Computed values

[rev-vdW-DF2] adsorbed SiH3SiH on Si-terminated NbSi2(10-12): shortest Si(adsorbate)–Si(surface) bond length = 2.30 Å, closest Si(ads)–Nb(surf) contact = 2.64 Å, closest H(ads)–Nb(surf) contact = 1.89 Å, longest silicon-hydrogen bond length in the adsorbate = 1.73 Å, Si–Si bond distance in the adsorbate = 2.48 Å
[HSE06] 4H-SiC, B-O pair (B_C–O_i), lowest-energy structure taken separately for each charge (remark: not checked against measurements): transition level ε(1+/1-) measured from the VBM = 1.83 eV, ∂(ε(+1/-1) − E_VBM)/∂P = 6 meV/GPa, pressure coefficient of the (+1/-1) transition level relative to the conduction band, as depth below the CBM = -4 meV/GPa
[r²SCAN-D4//ωB97X-D3(BJ)] gas-phase dissociative electron attachment e⁻ + Ta(NtBu)H3 → Ta(NtBu)H2⁻ + H (remark: not checked against measurements; a ground state's spin is unsure): thermochemical threshold Eth(0 K) = 2.49 eV
[a collision-limit estimate on ωB97M(2)//PBE0-D3(BJ)] gas-phase reaction WF2Cl4 → WF2Cl3 + Cl (remark: not checked against measurements): log10 of the upper-bound first-order rate constant (s⁻¹) in the high-pressure limit at 200 °C = -7.9, log10 of the upper-bound first-order rate constant (s⁻¹) in the high-pressure limit at 300 °C = -3.4, log10 of the upper-bound first-order rate constant (s⁻¹) in the high-pressure limit at 400 °C = -0.3
[r²SCAN + defect scattering theory] VSi2 in P6_222, No. 180, Co replacing vanadium (Co_V) (remark: not checked against measurements; only the initial slope, as a whole at.% may add far less): direction-averaged residual resistivity per atomic percent in the dilute limit = 70.9 μΩ cm per at.%, dρ_0,a/dc (c → 0) = 85.8 μΩ cm per at.%, c-axis residual resistivity per atomic percent in the dilute limit = 41.1 μΩ cm per at.%
[rev-vdW-DF2] conversion of Ta(NH2)F3* to Ta(HF)(NH)F2* on N-terminated ε-TaN(10-11) (remark: this method puts whole depositions too far uphill): ΔE_rxn (species adsorbed separately) = 1.39 eV
[CCSD(T)//ωB97X-D3(BJ)] dissociative electron attachment to gas-phase ZrBr2 yielding ZrBr⁻ + Br (remark: not checked against measurements): thermochemical threshold Eth(0 K) = 3.43 eV
[optB88-vdW//rev-vdW-DF2] reaction Rh(EtCp)(cod)(g) + 39/2 H2(g) → Rh(s) + 15 CH4(g), cod: 1,5-cyclooctadiene (remark: this method missed its lab check, putting depositions too far uphill): electronic energy change of the reaction, ΔE = -14.99 eV, reaction free energy ΔG(T = 200 °C, pi = 1 bar for each gas) = -10.25 eV, reaction free energy ΔG(T = 300 °C, pi = 1 bar for each gas) = -9.84 eV, reaction free energy ΔG(T = 400 °C, pi = 1 bar for each gas) = -9.35 eV
[a collision-limit estimate on r²SCAN-D4//PBE0-D3(BJ)] gas-phase reaction IrI2 → IrI + I (remark: not checked against measurements; spin-orbit coupling is treated only roughly): log10 of the upper-bound first-order rate constant (s⁻¹) in the high-pressure limit at 200 °C = -16.5, log10 of the upper-bound first-order rate constant (s⁻¹) in the high-pressure limit at 300 °C = -10.7, log10 of the upper-bound first-order rate constant (s⁻¹) in the high-pressure limit at 400 °C = -6.6
[RPBE//rev-vdW-DF2] surface step TiF* + H* → Ti* + HF* on TiN(100) terminated by both N and Ti (remark: a structure isn't fully relaxed; freeing the products takes more than this barrier; a reactant or product has no intact minimum): ETS − EIS, with the reactants adsorbed separately as the initial state = 2.12 eV
[rev-vdW-DF2] Ti-substituted Cu(110) (one host atom replaced in the top layer) (remark: this method missed its lab check on pure metals): energy to replace one copper atom with titanium using the elemental solids as reservoirs = 0.61 eV, energy change on moving the impurity to this site from an equivalent site 3.7 Å below the surface = 0.40 eV
[a collision-limit estimate on ωB97M-V//PBE0-D3(BJ)] gas-phase reaction Al(SiCl3)Cl2 → AlCl2 + SiCl3 (remark: not checked against measurements): log10 of the upper-bound first-order rate constant (s⁻¹) in the high-pressure limit at 200 °C = -14.4, log10 of the upper-bound first-order rate constant (s⁻¹) in the high-pressure limit at 300 °C = -8.6, log10 of the upper-bound first-order rate constant (s⁻¹) in the high-pressure limit at 400 °C = -4.6